Simulation summary

rhombohedral Mn₂MoN (R3m, rhombohedral) (-2% biaxial strain in the (11-20) plane) was studied in PBEsol+DMFT, where its largest local d moment surviving at long times in the paramagnet equals 1.092 μB, its instantaneous d-shell moment (maximum over sites) equals 2.292 μB and its quasiparticle mass enhancement factor m*/mb equals 1.958.

Within PBEsol+DMFT, cubic VMnFeMg (F4̄3m, cubic) is found to have a largest local d moment surviving at long times in the paramagnet of 2.875 μB and an instantaneous d-shell moment (maximum over sites) of 3.209 μB.

rhombohedral CrMnCo₄Al₂ (R3̄m, rhombohedral) was studied in PBEsol+DMFT, where its largest local d moment surviving at long times in the paramagnet equals 3.281 μB and its instantaneous d-shell moment (maximum over sites) equals 3.493 μB.

Within PBEsol+DMFT, Ti2PSb (P63/mmc) is found to have a largest local d moment surviving at long times in the paramagnet of 0.096 μB, an instantaneous d-shell moment (maximum over sites) of 1.629 μB and a quasiparticle mass enhancement factor m*/mb of 1.168.

Within PBEsol+DMFT, tetragonal Ni₅LiP (P4/mmm, tetragonal) is found to have a largest local d moment surviving at long times in the paramagnet of 0.324 μB, an instantaneous d-shell moment (maximum over sites) of 0.994 μB and a quasiparticle mass enhancement factor m*/mb of 1.690.

Co3Pd (P-6m2) was studied in PBEsol+DMFT, where its largest local d moment surviving at long times in the paramagnet equals 1.074 μB, its instantaneous d-shell moment (maximum over sites) equals 1.708 μB and its quasiparticle mass enhancement factor m*/mb equals 2.630.

orthorhombic VS₃ (Cmcm, orthorhombic) (at 1 GPa) was studied in PBEsol+DMFT, where its largest local d moment surviving at long times in the paramagnet equals 0.050 μB, its instantaneous d-shell moment (maximum over sites) equals 1.742 μB and its quasiparticle mass enhancement factor m*/mb equals 1.065.

Within PBEsol+DMFT, orthorhombic Fe₇Ni (Pmmm, orthorhombic) is found to have a largest local d moment surviving at long times in the paramagnet of 2.202 μB and an instantaneous d-shell moment (maximum over sites) of 2.561 μB.

orthorhombic RuRhCo₆ (Pmm2, orthorhombic) (-2% biaxial strain in the (001) plane) was studied in PBEsol+DMFT, where its largest local d moment surviving at long times in the paramagnet equals 0.726 μB, its instantaneous d-shell moment (maximum over sites) equals 1.612 μB and its quasiparticle mass enhancement factor m*/mb equals 1.926.

Within PBEsol+DMFT, tetragonal ScCo₂Al₅ (I4/mmm, tetragonal) is found to have a largest local d moment surviving at long times in the paramagnet of 0.164 μB, an instantaneous d-shell moment (maximum over sites) of 1.329 μB and a quasiparticle mass enhancement factor m*/mb of 1.229.

tetragonal ScTi₂InN (P4/mmm, tetragonal) was studied in PBEsol+DMFT, where its largest local d moment surviving at long times in the paramagnet equals 0.314 μB, its instantaneous d-shell moment (maximum over sites) equals 1.621 μB and its quasiparticle mass enhancement factor m*/mb equals 1.351.

Pt6Mn5Ru (C2/m) was studied in PBEsol+DMFT (remark: not the ground state), where its largest local d moment surviving at long times in the paramagnet equals 3.685 μB and its instantaneous d-shell moment (maximum over sites) equals 3.830 μB.

tetragonal YFeB (P4/nmm, tetragonal) (at 8 GPa) was studied in PBEsol+DMFT, where its largest local d moment surviving at long times in the paramagnet equals 0.373 μB, its instantaneous d-shell moment (maximum over sites) equals 1.749 μB and its quasiparticle mass enhancement factor m*/mb equals 1.310.

Within PBEsol+DMFT, HgCoS2 (P63/mmc) (on the lattice of AuCoS2) is found to have a largest local d moment surviving at long times in the paramagnet of 0.243 μB, an instantaneous d-shell moment (maximum over sites) of 1.346 μB and a quasiparticle mass enhancement factor m*/mb of 1.294.

orthorhombic MoPtAl (Cmmm, orthorhombic) was studied in PBEsol+DMFT, where its largest local d moment surviving at long times in the paramagnet equals 0.124 μB, its instantaneous d-shell moment (maximum over sites) equals 1.764 μB and its quasiparticle mass enhancement factor m*/mb equals 1.099.

LiRuO3 (R-3) was studied in PBEsol+DMFT, where its largest local d moment surviving at long times in the paramagnet equals 1.208 μB and its instantaneous d-shell moment (maximum over sites) equals 2.012 μB.

Within PBEsol+DMFT, cubic HfFe₅ (F4̄3m, cubic) (+2% biaxial strain in the (001) plane, other dimensions held) is found to have a largest local d moment surviving at long times in the paramagnet of 2.437 μB and an instantaneous d-shell moment (maximum over sites) of 2.712 μB.

Within PBEsol+DMFT, cubic Sr₂TiRuO₆ (Fm3̄m, cubic) is found to have a largest local d moment surviving at long times in the paramagnet of 1.534 μB and an instantaneous d-shell moment (maximum over sites) of 1.979 μB.

monoclinic TiMnTe₄ (C2/m, monoclinic) (at 2 GPa) was studied in PBEsol+DMFT, where its largest local d moment surviving at long times in the paramagnet equals 3.316 μB and its instantaneous d-shell moment (maximum over sites) equals 3.513 μB.

Within PBEsol+DMFT, orthorhombic Ca₂Co₂SiN (Immm, orthorhombic) is found to have a largest local d moment surviving at long times in the paramagnet of 0.208 μB, an instantaneous d-shell moment (maximum over sites) of 1.408 μB and a quasiparticle mass enhancement factor m*/mb of 1.419.

Within PBEsol+DMFT, monoclinic Ni₂Ti₃O₈ (C2/m, monoclinic) is found to have a largest local d moment surviving at long times in the paramagnet of 1.863 μB and an instantaneous d-shell moment (maximum over sites) of 1.905 μB.

orthorhombic ZrFe₂B₄ (Immm, orthorhombic) was studied in PBEsol+DMFT, where its largest local d moment surviving at long times in the paramagnet equals 0.804 μB, its instantaneous d-shell moment (maximum over sites) equals 1.885 μB and its quasiparticle mass enhancement factor m*/mb equals 2.040.

hexagonal W₃VSe₈ (P6̄m2, hexagonal) (-1.6% biaxial strain in the (10-10) plane) was studied in PBEsol+DMFT, where its largest local d moment surviving at long times in the paramagnet equals 0.567 μB, its instantaneous d-shell moment (maximum over sites) equals 1.879 μB and its quasiparticle mass enhancement factor m*/mb equals 1.511.

Within PBEsol+DMFT, trigonal NbMn₈Co₃ (P3m1, trigonal) is found to have a largest local d moment surviving at long times in the paramagnet of 0.574 μB, an instantaneous d-shell moment (maximum over sites) of 2.088 μB and a quasiparticle mass enhancement factor m*/mb of 1.658.